[HSE06 hybrid DFT] Cu3Ta (Pm-3m) (remark: without LO-TO splitting): highest-frequency Γ mode without LO–TO splitting = 147 cm-1